Computed values

Q: What does rVV10 give for the neutral point defect Va_S (site 2 of 3) in ordered MoS1.5Te0.5 (P3m1) (24 atoms per supercell) (remark: doubtful)?
A: The total spin magnetic moment of the cell is 0.124 μ_B and the largest local magnetic moment (spin contribution) is 0.033 μ_B.

Q: What does r2SCAN give for the point defect N_O (site 3 of 6) in ordered Ga1.5Al0.5O3 (Cm) (x_N = 4.17%)?
A: The total spin magnetic moment of the cell is 1 μ_B and the largest local magnetic moment (spin contribution) is 0.518 μ_B.

Task: estimate the PBE result for the neutral point defect Va_Cd (next to 4 S) in Zn2Cd3S4Te (I-4m2) (30 atoms per supercell) (remark: doubtful).
Answer: total spin magnetic moment of the cell 0.000 μ_B

Task: estimate the PBE result for the point defect Zr_Nb in rhombohedral LiNbO3 (R3c) (1 out of 8).
Answer: total spin magnetic moment of the cell 1 μ_B and largest local magnetic moment (spin contribution) 0.088 μ_B

Q: What does PBE give for a neutral In vacancy in wurtzite InN (P63mc) (36-atom cell)?
A: The total spin magnetic moment of the cell is 3.074 μ_B and the largest local magnetic moment (spin contribution) is 0.455 μ_B.

Q: What does r2SCAN+D3(BJ)-ATM give for N substituting for O (next to 2 Ta) in TaNbO5 (Pm) (1 in 20)?
A: The total spin magnetic moment of the cell is 1 μ_B and the largest local magnetic moment (spin contribution) is 0.628 μ_B.

Q: What does r2SCAN+D4 give for a neutral Na vacancy in NaSi2N3 (Cm) (36-atom cell) (remark: doubtful)?
A: The total spin magnetic moment of the cell is 0.481 μ_B and the largest local magnetic moment (spin contribution) is 0.092 μ_B.

Task: estimate the PBE result for the point defect In_Ti in cubic SrTiO3 (x_In = 25%) (remark: doubtful).
Answer: total spin magnetic moment of the cell 0.009 μ_B and largest local magnetic moment (spin contribution) 0.001 μ_B

Task: estimate the PBE+D3 result for O substituting for H in LaH2F (P6/mmm) (6.25% O) (remark: doubtful: the moment doesn't fit the electron count, so bands are partly filled on this k-mesh).
Answer: total spin magnetic moment of the cell 0.556 μ_B and largest local magnetic moment (spin contribution) 0.129 μ_B

Task: estimate the PBEsol result for the neutral point defect Va_Ba (site 3 of 3) in Ba4Nb2O9 (P63/m) (30 atoms per supercell).
Answer: total spin magnetic moment of the cell 1.996 μ_B and largest local magnetic moment (spin contribution) 0.217 μ_B

Task: estimate the HSEsol result for Mg substituting for Cu in Cu2InAlO4 (P-3m1) (1 in 8) (remark: doubtful).
Answer: total spin magnetic moment of the cell 0.500 μ_B and largest local magnetic moment (spin contribution) 0.047 μ_B

Q: What does PBE+U give for the point defect N_O (site 1 of 2) in LiMnNbO4 (P4322) (1 out of 16)?
A: The total spin magnetic moment of the cell is 19 μ_B and the largest local magnetic moment (spin contribution) is 4.618 μ_B.